formula & space group & system & theory & remark & result & lab value \\
\hline
EuNaZn$_2$ & P4/mmm & - & DFT-PBE & not the ground state & ΔH$_f$ -0.07 eV atom⁻¹ & - \\
AuNi$_2$PtSi$_2$ & P3m1 & -1.5% biaxial strain in (0001), no Poisson relaxation & PET-OMAD-S (machine-learned potential) & - & energy difference ΔE with respect to the unstrained lattice 8.457 meV/atom; direction-averaged in-plane stress σ$_{ip}$ (positive for tension) -6.903 GPa & - \\
KLaO$_6$TiZr & P2/m & - & WC & doubtful & directionally averaged hole effective mass (harmonic mean) 1.388 m₀ & - \\
MgZrO3 & Pnma & - & DFT-PBE & - & average electron effective mass 1.07 m₀ & - \\
Ga$_2$Th & I4$_1$/amd & +1.6% biaxial strain in (001), no Poisson relaxation & DFT-PBEsol & without LO-TO splitting & maximum zone-center phonon frequency (no LO-TO splitting) 260 cm^-1 & - \\
Ag$_2$Ga$_2$SeTe$_3$ & Fmm2 & - & PET-MAD-S 1.6 (machine-learned potential) & without LO-TO splitting & maximum zone-center phonon frequency (no LO-TO splitting) 259 cm^-1 & - \\
AuLiNbZr & Pmm2 & - & SevenNet-l3i5 (machine-learned potential) & - & ΔH$_f$ 0.00 eV atom⁻¹ & - \\
hcp Sc & P63/mmc & - & PBEsol+SOC & - & calculated bandgap 0.00 eV & band gap = 0 eV (a metal, no gap) \\